Calculated properties

Task: estimate the TASK result for MgCdSeS (Cc).
Answer: electron band mass 0.28 m₀

Q: What does GGA-PBEsol give for LuScIn2N4 (P2/m)?
A: The electron band mass is 0.23 m₀.